α-quartz GeO2 (P3121), N on O's site next to Y on Ge's site, charge +1, spin 1/2, about C1 symmetry, nucleus: Ge with 4 O at 1.70 to 1.84 Å, 2.73 Å from the atom with the most spin; DD-PBE0 on HSE06 geometries (remark: a lower, rearranged state exists); CQ(⁷³Ge): -37.8 MHz; local spin population from Voronoi analysis: 0.001 electrons